DFT results

HSE06@PBE run on BaBiO₂Br (space group I4mm), uniaxial strain ε = -2% along [110] finished: theoretical direct gap E_g,dir = 3.709 eV
SevenNet-0 (machine-learned potential) run on Hg4SSe2Te (space group P3m1) finished: VRH shear modulus G = 7.73 GPa, Young's modulus (Voigt–Reuss–Hill average) = 21.78 GPa, second-order elastic constant C11 = 48.48 GPa, second-order elastic constant C12 = 35.86 GPa, second-order elastic constant C13 = 32.00 GPa, second-order elastic constant C33 = 60.43 GPa